ordered MoS$_{1.75}$Se$_{0.25}$ [Cm, No. 8] (-1.6% biaxial strain in the (100) plane) was studied in r2SCAN+D3(BJ), where its computed minimum direct band gap equals 1.520 eV. ordered W$_{0.75}$Mo$_{0.25}$O$_{3}$ [I4mm, No. 107] (at 6 GPa) was studied in WC, where its computed minimum direct band gap equals 0.352 eV. Within GW (G0W0 from PBE), ordered In$_{0.5}$Sc$_{0.5}$N [P3m1, No. 156] is found to have a computed minimum direct band gap of 2.182 eV. ordered Sn$_{0.75}$Ge$_{0.25}$O$_{2}$ [Immm, No. 71] (+0.5% biaxial strain in the (100) plane) was studied in HSE06@PBE, where its computed minimum direct band gap equals 2.732 eV. Within HSE06@PBE, In$_{2}$AlAsSb$_{2}$ [Imm2, No. 44] (at 3 GPa) is found to have a computed minimum direct band gap of 0.841 eV. Within DFT (PBE), YGa$_{2}$Al$_{3}$N$_{6}$ [P3m1, No. 156] (+1% biaxial strain in the (11-20) plane) is found to have a computed minimum direct band gap of 2.068 eV. zinc-blende CdTe [F$\bar{4}$3m, No. 216] was studied in HSE06@PBE, where its computed minimum direct band gap equals 1.368 eV. In the lab, it shows a band gap of 1.56 eV (0 K). Cu$_{4}$In$_{3}$AlO$_{8}$ [P2/m, No. 10] was studied in DFT (PBEsol), where its computed minimum direct band gap equals 0.608 eV. Within HSE06@PBE, Ge$_{2}$Bi$_{2}$Te$_{5}$ [Cm, No. 8] (-3% uniaxial strain along [010]) is found to have a computed minimum direct band gap of 0.790 eV. Within PBE+D3(BJ), ordered Mg$_{0.5}$Zn$_{0.5}$Te [P3m1, No. 156] is found to have a computed minimum direct band gap of 1.225 eV. LaYAl$_{2}$O$_{6}$ [P4/mmm, No. 123] (+0.8% uniaxial strain along [001]) was studied in PBE0@PBE, where its computed minimum direct band gap equals 5.680 eV. Within LDA+U, Cu$_{2}$GaAlO$_{4}$ [P$\bar{3}$m1, No. 164] (+3.6% biaxial strain in the (10-10) plane) is found to have a computed minimum direct band gap of 2.290 eV.